CoF6Mn [C2, no. 5]
functional: r2SCAN+U
cell volume per atom: 12.2 Å^3/atom